Simulation summary

Ba₂NH (barium hydride nitride) (R3̄m, No. 166), Y_Ba by r²SCAN with HSE06 band edges (remark: further charges may be stable) -> transition level below conduction band (+1/0) 0.00 eV